First-principles data

r²SCAN+rVV10 predicts that orthorhombic GaRb3Sb2 [Ibam] has an elastic constant (C11) of 18.4 GPa, an elastic constant (C12) of 11.4 GPa, an elastic constant (C13) of 6.7 GPa, an elastic constant (C22) of 29.0 GPa, an elastic constant (C23) of 9.0 GPa and an elastic constant (C33) of 36.2 GPa.